Computed values

ScAl3N4 (scandium aluminum nitride) (space group No. 38), C substitutional on N (C_N) (next to 4 Al), 1 of 32 replaced by GAM → net spin magnetization integrated over the cell 1 Bohr magnetons, largest local magnetic moment (spin contribution) 0.339 Bohr magnetons
rhombohedral LiNbO3 (space group No. 161) by optB88-vdW → calculated maximum bandgap in the neighbourhood of the Fermi energy 3.527 eV, calculated highest occupied to lowest unoccupied eigenvalue gap 3.527 eV; vs measured: optical gap 3.7 eV (298 K)
Co5Pd (space group P-3m1), (10-10) surface, 6.6 Å film by r2SCAN → surface energy γ 2.23 J m⁻²
Y-Ni-Zn compound Y2NiZn (space group No. 123), (110)-oriented surface, slab thickness = 12.1 Å by HSE06 (remark: doubtful: it includes the strain energy of another functional's geometry) → surface energy γ 1.16 J m⁻²
C3Ge3Si2 (space group No. 8) by LC-ωPBE (remark: doubtful: it includes the strain energy of another functional's geometry) → ΔH_mix relative to Si5C3 (I-42m) and Ge5C3 (I-42m) 54.13 meV per atom
La3AuGa3Ge2 (space group P-62m), (10-10) surface, 18.9 Å film by PET-MAD-S 1.6 (machine-learned potential) → surface energy γ 0.83 J m⁻²
4Hb-TaS2 (space group P63/mmc), Pt substituting for Ta (site 1 of 2), 1 in 12 by N12 → mean density of states in a window of roughly ±0.4 eV centred on EF 0.493 states/eV per atom
Cd3Hg2S5 (cadmium mercury sulfide) (space group No. 44) by r2SCAN → E_form -0.55 eV/atom
GeTe2 (space group No. 122), B substitutional on Ge (B_Ge), 1 of 16 replaced by PBEsol (remark: doubtful: the k-mesh, or the interpolation on it, may be too coarse) → cell parameter a 5.695 angstrom, cell parameter along the c axis 11.28 angstrom, lattice volume change on a per-atom basis -3.663 %
Ba2PbZr3O9 (barium lead zirconium oxide) (space group No. 5) by HSE06+BSE → refractive index at 589 nm including excitonic effects 2.338
Pt2Ni3B2 (platinum nickel boride) (space group No. 12), (110)-oriented surface, slab thickness = 8.4 Å by OFR2 (remark: doubtful: it includes the strain energy of another functional's geometry) → surface energy γ 2.53 J m⁻²
TaTi2O6 (tantalum titanium oxide) (space group No. 162), (11-20)-oriented surface, slab thickness = 7.4 Å by r2SCAN → surface energy γ 1.19 J m⁻²
Mg-Pd-In compound Mg2Pd9In (space group No. 123), neutral In on the Pd site (In_Pd) (site 4 of 4), 24-site supercell by r2SCAN → average displacement of first-nearest-neighbor atoms away from the defect site 0.037 angstrom, maximum host-atom displacement 0.178 angstrom
HfV2SnS8 (hafnium vanadium tin sulfide) (space group No. 6), ultrathin sheet, 1L by SevenNet-l3i5 (machine-learned potential) (remark: doubtful: it includes the strain energy of another functional's geometry) → E_form -0.87 eV/atom
PtNi2Cu3Al6 (space group I4mm), In substituting for Al (next to 6 Al, 2 Cu, 4 Ni and 2 Pt), 8.33% In by BEEF-vdW → mean density of states in a window of roughly ±0.4 eV centred on EF 0.246 states/eV per atom
Ag-Al compound Ag5Al (space group No. 65), (010)-oriented surface, slab thickness = 12.1 Å by SOGGA → workfunction 4.25 eV